DFT results

We ran r2SCAN+rVV10 on single Sn atom on unsupported 1H-phase MoS2 monolayer with a Mo vacancy and three of the S atoms bonded to it also missing, cut from the upper face (where it lands from above) and found that its QB(Sn) is 0.62 e, its Hirshfeld atomic spin moment, Sn is 0.22 μB, its M_tot is 2 μB and its distance of closest approach between Sn and Mo atoms is 2.91 Å.
We ran r²SCAN on Sn on Al's site in NiAl (Pm-3m) and found that its net Bader charge of tin is 0.06 e, its Sn magnetic moment is 0.0 μB, its relaxation volume ΔV_rel is 7.5 Å^3, its shortest tin-nickel distance is 2.56 Å and its shortest tin-aluminum distance is 2.91 Å.
When one excess Sn atom in hydrogenated a-SiN at 20 at.% H (charge +1, mean over cells' lowest sites) is calculated with r²SCAN (remark: the glass is a bond-switching model; the guest binds to a flaw of the glass in some cells), the QB(Sn) is 0.73 e and the M_tot is 1 μB.
When the complex formed by Sn substituting for Hf and an interstitial N atom in monoclinic HfO2 (charge -3, on the O site with 3 Hf at 2.04 to 2.14 Å, atom: Sn with 6 O at 2.04 to 2.32 Å and 1 N at 2.14 Å, part of the defect) is calculated with r²SCAN, the net Bader charge on Sn in the ground state is 2.44 e.
When Sn_N at the (0001) I2 stacking fault in GaN (P6_3mc, hexagonal) (charge -1) is calculated with r²SCAN, the Q_Bader(Sn), site nearest the fault plane is -0.54 e, the nearest-neighbour distance of Sn at the site closest to the fault plane is 2.326 Å, the Bader charge of Sn far from the fault is -0.60 e and the Sn nearest-neighbour distance far from the fault plane is 2.331 Å.
We ran r²SCAN on the complex formed by N substituting for O and Sn substituting for Zn in B4 ZnO (charge +1, atom: Sn with 1 N at 1.97 Å and 3 O at 2.00 to 2.02 Å, part of the defect) and found that its net Bader charge on Sn in the ground state is 2.18 e.
We ran r2SCAN on r2SCAN+rVV10 geometries on a Sn atom (bonded to 4 N, and to 2 O of the surface) of intact adsorbed Sn(NMe2)4 on 0.5 ML O(3-fold hollow)/Mo(110)-(2×1) (coverage 0.89 per nm²) and found that its Sn Bader charge (ground state) is 2.21 e, its Bader charge on core-ionised Sn, counting the hole's positive charge is 2.33 e and its extra electrons in the adsorbate's Bader volumes with the core hole relative to the ground state (overestimate of charge transfer) is 0.70.
We ran r2SCAN (VASP) on Sn_In at the (111) intrinsic stacking fault in InSb (F-43m, cubic) (charge +1) and found that its Q_Bader(Sn), site nearest the fault plane is 0.4 e, its minimum Sn–Sb separation for the site nearest the fault plane is 2.851 Å, its distance of the Sn atom from its nominal position when occupying the site nearest the fault plane is 0.00 Å, its Bader charge of Sn far from the fault is 0.4 e, its minimum Sn–Sb distance far from the fault plane is 2.852 Å and its Sn off-site displacement (far from the fault plane) is 0.00 Å.
We ran r²SCAN on the complex formed by C substituting for Si and Sn substituting for Si in α-quartz SiO2 (charge 0, atom: Sn with 4 O at 1.92 to 1.95 Å, part of the defect) and found that its net Bader charge on Sn in the ground state is 2.53 e.
We ran r²SCAN on Au substituting for Sn in tetragonal rutile SnO2 (charge +1, atom: Sn with 6 O at 2.05 to 2.09 Å, 3.2 Å from the defect) and found that its net Bader charge on Sn in the ground state is 2.58 e and its Bader charge difference Δq of Sn (defective minus pristine crystal) is 0.00 e.
When lone Sn atom on a substrate-free pristine InSe single layer (where it lands) is calculated with r2SCAN+rVV10, the QB(Sn) is 0.89 e, the Hirshfeld atomic spin moment, Sn is 0.00 μB, the M_tot is 0 μB and the distance of closest approach between Sn and Se atoms is 2.67 Å.
When Sn substituting for Ti in TiSi2 (Fddd, orthorhombic) is calculated with r²SCAN, the net Bader charge of tin is 0.22 e, the Sn magnetic moment is 0.0 μB, the relaxation volume ΔV_rel is 11.5 Å^3, the shortest tin-silicon distance is 2.74 Å and the shortest tin-titanium distance is 3.18 Å.
When Sn substituting for Ga at the (110) antiphase boundary in GaAs (F-43m, cubic) (after sliding sideways from the ideal structure, charge +1) is calculated with r²SCAN, the Q_Bader(Sn), site nearest the fault plane is 0.59 e, the nearest-neighbour distance of Sn at the site closest to the fault plane is 2.6 Å, the Bader charge of Sn far from the fault is 0.84 e and the Sn nearest-neighbour distance far from the fault plane is 2.598 Å.
When single Sn atom on free-standing monolayer 1H-TaS2 with one S of the top layer substituted by O (where it lands from above) is calculated with rev-vdW-DF2, the QB(Sn) is 1.14 e, the Hirshfeld atomic spin moment, Sn is 0.00 μB, the M_tot is 0 μB, the distance of closest approach between Sn and O atoms is 2.19 Å, the distance of closest approach between Sn and S atoms is 2.68 Å and the distance of closest approach between Sn and Ta atoms is 3.14 Å.
When Sn_N at the (0001) I1 stacking fault in InN (P6_3mc, hexagonal) (charge -1) is calculated with r²SCAN, the Q_Bader(Sn), site nearest the fault plane is -0.56 e, the nearest-neighbour distance of Sn at the site closest to the fault plane is 2.583 Å, the Bader charge of Sn far from the fault is -0.58 e and the Sn nearest-neighbour distance far from the fault plane is 2.585 Å.
When single Sn atom on suspended single-layer 1T-ZrS2 with one V_S in the top face (where it lands from above) is calculated with r2SCAN+rVV10, the QB(Sn) is 0.44 e, the distance of closest approach between Sn and S atoms is 2.65 Å and the distance of closest approach between Sn and Zr atoms is 3.35 Å.
When vacancy-assisted Sn migration in CoSi2 (Fm-3m, cubic) (on Si's site, paired with a vacancy of Si) is calculated with r²SCAN (remark: a structure wasn't relaxed in its final electronic state), the Bader charge on Sn at the saddle point is 0.40 e, the m_Sn at the TS is 0.0 μB, the defect relaxation volume in the saddle-point configuration is 2.3 Å^3, the closest Sn-Co contact in the saddle-point configuration is 2.47 Å and the closest Sn-Si contact in the saddle-point configuration is 2.66 Å.
When a Sn atom (in C6H18N3Sn; bonded to 3 N, and to 2 Ru of the surface) of reacted Sn(NMe2)4 (split into C6H18N3Sn (on Ru) and C2H6N (on Ru)) on Ru(0001), with a quarter layer of O in hcp hollows (2×2) (coverage 0.99 per nm²) is calculated with r2SCAN on r2SCAN+rVV10 geometries (remark: other products may be lower), the Sn Bader charge (ground state) is 1.54 e, the Bader charge on core-ionised Sn, counting the hole's positive charge is 1.60 e and the extra electrons in the adsorbate's Bader volumes with the core hole relative to the ground state (overestimate of charge transfer) is 0.89.
We ran r2SCAN+rVV10 on one Sn atom on free-standing monolayer 1H-MoSe2 with a vacancy of one Mo and three of its Se neighbours (cut from the upper face) (where it lands from above) and found that its QB(Sn) is 0.51 e, its Hirshfeld atomic spin moment, Sn is 0.19 μB, its M_tot is 2 μB and its distance of closest approach between Sn and Mo atoms is 2.89 Å.
We ran r²SCAN on an interstitial Sn atom in fluorinated silicate glass (SiOF) containing 7% F (charge +2, mean over cells' lowest sites) (remark: the glass is a bond-switching model) and found that its QB(Sn) is 1.60 e and its M_tot is 0 μB.
When a Sn atom (in C4H12N2Sn; bonded to 2 N, and to 2 Cl of the surface) of reacted Sn(NMe2)4 (split into C4H12Cl2N2Sn (with Cl2 from the slab, with no bond to the surface) and 2 × C2H6N (on Si)) on Cl-terminated Si(100)-(2×1) (one Cl per dimer atom) (coverage 0.85 per nm²) is calculated with r2SCAN on r2SCAN+rVV10 geometries (remark: other products may be lower), the Sn Bader charge (ground state) is 2.05 e.
We ran GGA-PBEsol on decohesion at a (110) layer of tin atoms substituting for iron in Fe (Im-3m, cubic) (4.55 Sn per nm² or 1 per 4 primitive cells of the plane, neutral cell, cut between atomic planes 1.97 Å apart, with Sn on the relaxed surface after cleaving) and found that its net Bader charge of tin is 0.11 e, its shortest tin-iron distance is 2.55 Å, its Sn height above the topmost host atom is 0.72 Å and its Sn magnetic moment is 0.11 μB.
We ran r2SCAN+rVV10 on single Sn atom on suspended graphene with a hexavacancy (one C6 ring missing) whose 6 rim atoms are each saturated with one H (where it lands) and found that its QB(Sn) is 0.69 e, its Hirshfeld atomic spin moment, Sn is 0.00 μB, its M_tot is 0 μB and its distance of closest approach between Sn and C atoms is 2.41 Å.
When Sn solute atom at an As lattice site, coherent TB on (111), in InAs (F-43m, cubic) (a rotation twin, charge -1) is calculated with r²SCAN, the Q_Bader(Sn), site nearest the fault plane is -0.29 e, the nearest-neighbour distance of Sn at the site closest to the fault plane is 2.719 Å, the Bader charge of Sn far from the fault is -0.28 e and the Sn nearest-neighbour distance far from the fault plane is 2.718 Å.
We ran r²SCAN on Sn on Ta's site in amorphous Ta50C25N25 (mean over sites) (remark: a learned potential made the glass) and found that its QB(Sn) is 0.57 e, its volume assigned to tin by Bader partitioning of the charge density is 17.5 Å^3, its atomic magnetic moment of Sn is 0.0 μB and its first-neighbour distance of the Sn atom is 2.27 Å.
We ran r²SCAN on Sn on Pt's site at the coherent twin boundary on (111) in Pt (Fm-3m) and found that its Q_Bader(Sn), site nearest the fault plane is 1.29 e, its nearest-neighbour distance of Sn at the site closest to the fault plane is 2.797 Å, its Bader charge of Sn far from the fault is 1.31 e, its Sn nearest-neighbour distance far from the fault plane is 2.792 Å and its relaxation volume Ω_rel in the bulk-like region distant from the fault is 3.7 Å^3.
When Sn_i in amorphous Si3N4 (charge 0, mean over cells) is calculated with r²SCAN (remark: a learned potential made the glass; the guest binds to a flaw of the glass in some cells), the Sn Bader charge, initial configuration of migration is 1.19 e, the M_tot (initial state of migration) is 0 μB, the first-neighbor distance of Sn at the starting point of the migration path is 2.24 Å and the strain energy of the amorphous host at the initial state of the hop is 3.92 eV.
When Sn at an Ta site in a-Ru50Ta50 (mean over sites) is calculated with r²SCAN (remark: a learned potential made the glass), the QB(Sn) is 0.10 e, the volume assigned to tin by Bader partitioning of the charge density is 17.9 Å^3, the atomic magnetic moment of Sn is 0.0 μB and the first-neighbour distance of the Sn atom is 2.71 Å.
When Sn adatom on free-standing 1L 1H-WSe2 with one V_W point defect (where it lands from above) is calculated with r2SCAN+rVV10, the QB(Sn) is 0.87 e, the Hirshfeld atomic spin moment, Sn is 0.00 μB, the M_tot is 0 μB and the distance of closest approach between Sn and Se atoms is 2.61 Å.
We ran r²SCAN on Sn on Ge's site next to a vacancy of Ge in diamond-cubic Ge (Fd-3m) (at the measured lattice, charge -2, atom: Sn with 6 Ge at 2.84 to 2.85 Å, part of the defect) and found that its net Bader charge on Sn in the ground state is 0.57 e.
We ran r²SCAN on Sn_Ir at the (111) intrinsic stacking fault in Ir (Fm-3m, cubic) and found that its Q_Bader(Sn), site nearest the fault plane is 1.19 e, its nearest-neighbour distance of Sn at the site closest to the fault plane is 2.761 Å, its Bader charge of Sn far from the fault is 1.20 e, its Sn nearest-neighbour distance far from the fault plane is 2.753 Å and its relaxation volume Ω_rel in the bulk-like region distant from the fault is 4.8 Å^3.
When Sn_i in amorphous AlN (charge +1, mean over cells' lowest sites) is calculated with r²SCAN (remark: a learned potential made the glass), the QB(Sn) is 0.44 e and the M_tot is 1 μB.